Within r2SCAN+D3(BJ), a Sn substitutional on In in InAl3B2P6 (P1, triclinic) (on 1 of 4 sublattice sites) is found to have a ΔE_sub of 1.16 eV.

A Sr substitutional on Ca (site 1 of 3) in Ca6Si2O (P2_1/c, monoclinic) (on 1 of 24 sublattice sites) was studied in DFT (r2SCAN), where its ΔE_sub equals 0.29 eV.

A Sn substitutional on Al (site 1 of 3) in InGa4Al3As8 (indium gallium aluminum arsenide) (Pm, monoclinic) (on 1 of 6 sublattice sites) was studied in PET-OMAD-S (machine-learned potential), where its ΔE_sub equals 0.94 eV.

Within DFT-LDA, a Ge substitutional on As in In6P4AsSb (P3m1, trigonal) (on 1 of 4 sublattice sites) (remark: doubtful: it includes the strain energy of another functional's geometry) is found to have a ΔE_sub of 0.78 eV.

Within hybrid DFT (HSE06), a Ca substitutional on Mg in Mg-Ni-Au compound MgNiAu6 (P4/mmm, tetragonal) (on 1 of 4 sublattice sites) is found to have a ΔE_sub of 0.03 eV.

Within DFT (r2SCAN), an Al substitutional on Sn (site 2 of 3) in La-Ni-Ir-Sn compound La2Ni3IrSn4 (C222, orthorhombic) (on 1 of 12 sublattice sites) is found to have a ΔE_sub of -0.07 eV.

A Sb substitutional on Se in MgZn3Se4 (magnesium zinc selenide) (P-43m, cubic) (on 1 of 16 sublattice sites) was studied in DFT-LDA (remark: doubtful: it includes the strain energy of another functional's geometry), where its ΔE_sub equals 2.76 eV.

Within DFT (PBEsol), a Mn substitutional on Sn in atokite (Pd3Sn) (on 1 of 8 sublattice sites) is found to have a ΔE_sub of 1.63 eV.

Within SevenNet-0+D3(BJ) (machine-learned potential), a N substitutional on O in AuO (gold oxide) (I4_1/a, tetragonal) (on 1 of 16 sublattice sites) is found to have a ΔE_sub of 2.39 eV.

A Ni substitutional on Pd (4-fold site) in Sr2PtPd3Si4 (strontium platinum palladium silicide) (C222, orthorhombic) (on 1 of 9 sublattice sites) was studied in GAM (remark: doubtful: it includes the strain energy of another functional's geometry), where its ΔE_sub equals 0.44 eV.

Within DFT (r2SCAN), Cu substituting for Co in Zr2Co6B (Fm-3m) (1 in 24) is found to have a ΔE_sub of 0.53 eV.

Within DFT (r2SCAN), Si substituting for Al (next to 6 Al, 6 Cu and 2 Ni) in Ir2NiCu2Al5 (Amm2) (1 in 20) is found to have a ΔE_sub of 1.13 eV.